Simulation summary

CoGaSc2(1 1 0) surface (space group Fm-3m, #225), 9.0 Å film
functional: HSE06
remark: not the ground state
magnetic moment per atom: 0.20 μB per atom

BrFeO3Sr2 (space group P4/nmm, #129)
functional: BEEF-vdW
magnetic moment per atom: 0.65 μB per atom